First-principles data

HSE06 gives monoclinic H1 Ir1 S2 (P21/m, #11) a calculated least direct gap of 2.48 eV, a calculated band gap with spin-orbit coupling of 2.35 eV and a calculated least direct gap with spin-orbit coupling of 2.49 eV.

Experimentally, Co2O3 (phase not stated) has a band gap of 1.8 eV (approximate value). HSE06 gives orthorhombic cobalt(III) oxide (Pbca, #61) a calculated least direct gap of 3.58 eV and a calculated band gap with spin-orbit coupling of 3.56 eV.

HSE06 gives orthorhombic lead lutetium sulfide (PbLu2S4) (Pnma, #62) a calculated least direct gap of 3.13 eV, a calculated band gap with spin-orbit coupling of 2.53 eV and a calculated least direct gap with spin-orbit coupling of 2.75 eV.

HSE06 gives tetragonal cesium silver bromide (Cs5AgBr4) (I4/mmm, #139) a calculated least direct gap of 1.93 eV and a calculated band gap with spin-orbit coupling of 1.93 eV.

HSE06 gives monoclinic C6H8FeN10O2S2 (C2/c, #15) a calculated least direct gap of 0.84 eV.

HSE06 predicts that Bi2MgMnO6 (R3) has a calculated least direct gap of 2.97 eV and a calculated band gap with spin-orbit coupling of 2.79 eV.

HSE06 predicts that monoclinic Cu1 F2 Mo1 O3 (P21/m, #11) has a calculated least direct gap of 4.30 eV.

GW (G0W0@r2SCAN) gives monoclinic strontium calcium phosphide (SrCa4P8) (C2/m, #12) a calculated least direct gap of 2.16 eV, a quasiparticle weight at valence top of 0.75, a quasiparticle weight at conduction bottom of 0.78, a calculated band gap with spin-orbit coupling of 2.16 eV and a calculated least direct gap with spin-orbit coupling of 2.16 eV.

HSE06 gives CsAuI2Br2 (P21/c) a calculated least direct gap of 1.75 eV, a calculated band gap with spin-orbit coupling of 1.52 eV and a calculated least direct gap with spin-orbit coupling of 1.61 eV.

HSE06 predicts that triclinic lead zinc tin chloride (PbZnSn2Cl8) (P-1, #2) has a calculated least direct gap of 3.91 eV, a calculated band gap with spin-orbit coupling of 3.26 eV and a calculated least direct gap with spin-orbit coupling of 3.34 eV.

HSE06 gives monoclinic cesium praseodymium yttrium selenide (Cs3PrY2Se6) (C2/m, #12) (remark: 4f levels left out) a calculated least direct gap of 3.01 eV.

HSE06 gives Np2VCl8 (C2/m) a calculated least direct gap of 3.22 eV.

r2SCAN+rVV10 gives monoclinic potassium thallium indium chloride (KTlIn2Cl4) (P2/m, #10) a calculated least direct gap of 2.05 eV and a calculated band gap with spin-orbit coupling of 1.90 eV.

HSE06 predicts that triclinic Cs1 F7 H1 I1 (P-1, #2) has a calculated least direct gap of 6.44 eV, a calculated band gap with spin-orbit coupling of 6.07 eV and a calculated least direct gap with spin-orbit coupling of 6.07 eV.

HSE06 gives monoclinic lanthanum molybdenum nitride (LaMoN3) (Pm, #6) a calculated least direct gap of 1.85 eV and a calculated band gap with spin-orbit coupling of 0.96 eV.

HSE06 gives rhombohedral barium cobalt vanadate (R-3, #148) a calculated least direct gap of 3.67 eV.

HSE06 predicts that triclinic sodium manganese bromide (NaMnBr5) (P-1, #2) has a calculated least direct gap of 0.68 eV.

r2SCAN predicts that trigonal Ac1 O6 Sb1 Sn1 (P-31c, #163) has a calculated least direct gap of 3.85 eV and a calculated band gap with spin-orbit coupling of 3.73 eV.

HSE06 gives triclinic C20H18N2O8 (P-1, #2) a calculated least direct gap of 3.34 eV and a calculated band gap with spin-orbit coupling of 3.20 eV.

HSE06 gives CsK3Sb2O5 (Cm) a calculated least direct gap of 4.10 eV, a calculated band gap with spin-orbit coupling of 4.03 eV and a calculated least direct gap with spin-orbit coupling of 4.08 eV.

HSE06 predicts that rhombohedral C1 Se1 Y2 (R-3m, #166) has a calculated least direct gap of 0.85 eV, a calculated band gap with spin-orbit coupling of 0.29 eV and a calculated least direct gap with spin-orbit coupling of 0.84 eV.

HSE06 gives triclinic Cd1 Cs4 Ge2 O7 (P-1, #2) a calculated least direct gap of 3.88 eV and a calculated band gap with spin-orbit coupling of 3.72 eV.

HSE06 gives monoclinic In1 O8 Se2 Tl1 (C2/m, #12) a calculated least direct gap of 4.53 eV, a calculated band gap with spin-orbit coupling of 4.23 eV and a calculated least direct gap with spin-orbit coupling of 4.51 eV.

HSE06 predicts that tetragonal Bi3 Br4 Eu1 O4 (P4mm, #99) has a calculated least direct gap of 1.54 eV.